Simulation summary

r2SCAN on HSE06 geometries predicts that F on O's site next to Sc on Hf's site in monoclinic HfO2 (P21/c) (charge +1, spin 1/2, on the O site with 3 Hf at a mean 2.08 Å, about C1 symmetry, nucleus: Sc with 6 O at 2.09 to 2.21 Å and 1 F at 2.19 Å, part of the defect, 2.16 Å from the atom with the most spin) (remark: transition-metal guests' couplings missed their lab check) has an a_iso(⁴⁵Sc) of -12.1 MHz and a b(⁴⁵Sc) (where A∥ = a + 2b) of 0.24 MHz.